DFT results

At the DFT (LDA) level, AgSn2Te3 in Immm, no. 71 (+3% uniaxial deformation along [010]) shows a density of states within about 0.2 eV of the Fermi level of 0.372 states/eV per atom, an energy relative to the unstrained cell of 8.301 meV/atom and a uniaxial stress, positive in tension of 3.009 GPa.

At the PBEsol0 level, Ca6ZrSe8 in Fm-3m, no. 225 (pressure: 1 GPa) shows a volume of 26 Å³/atom.